First-principles data

MgPdSi (space group F-43m) by DFT (r2SCAN) => average volume per atom 17 Å3/atom
TiPN₃ (space group Cc, No. 9) by DFT (r2SCAN) => average volume per atom 13 Å3/atom
ThScIn₆ (space group Fm3̄m, No. 225) by r2SCAN+rVV10 => average volume per atom 25 Å3/atom
ScBC (space group P6̄m2, No. 187) by DFT (r2SCAN) => average volume per atom 9 Å3/atom